Calculated properties

Crystal, Space group, Method, net spin moment [μB/atom]
LuBi2S4Cl, "C2/m, #12", r2SCAN+rVV10, 0.00